DFT results

With r2SCAN meta-GGA, we obtain for In5Ca6 (Immm) a mean Bader charge (Ca) of 1.30 e and a mean Bader charge (In) of -1.56 e.
With r²SCAN+rVV10, we obtain for C5H11N13O7 (P-1) an electron density of states mass of 8.7 m_e, an effective density of conduction states at 300 K of 6.4e+20 per cm³, a distance to the next conduction band of 0.00 eV, a hole mass of 10 m_e, a hole density of states mass of 7.7 m_e and an effective density of valence states at 300 K of 5.4e+20 per cm³.
With r²SCAN + SOC, we obtain for ScKGeCl6 (P-31c) a valence spin splitting of 0.00 meV, a valence spin splitting coefficient α of 0.00 eV Å, a conduction spin splitting of 0.00 meV and a conduction spin splitting coefficient α of 0.00 eV Å.
Calculations on Ir3YB2 (P6/mmm) with r2SCAN meta-GGA yield a states at the Fermi level of 0.30 per eV per atom.